Computed values

Task: estimate the DD-RSH-CAM result for ScClF2 (No. 63).
Answer: computed band gap by DD-RSH-CAM 8.07 eV

Q: What does r²SCAN give for BAsO3 (No. 198)?
A: The formation energy is -1.89 eV/atom.

Q: What does r²SCAN give for mercury titanate (HgTiO3) (No. 14)?
A: The bulk modulus is 44 GPa.

Q: What does r2SCAN+rVV10 give for ScAl7P8 (No. 156)?
A: The density is 2.37 g/cm³, the energy above competing phases is 106 meV/atom and the cohesive energy is 4.43 eV/atom.

Q: What does r2SCANh give for KBa7Bi3Se3 (No. 146)?
A: The volume is 39.5 Å³/atom.

Task: estimate the r²SCAN result for SrLa3Cr2Ru2O12 (Pmc21).
Answer: magnetic moment 0.15 μB/atom

Q: What does r²SCAN give for the (40-1) Ir6BeGa4Al surface (No. 12)?
A: The work function is 5.10 eV.

Task: estimate the r2SCAN+rVV10 result for LuYS3 (No. 62).
Answer: bulk modulus 77 GPa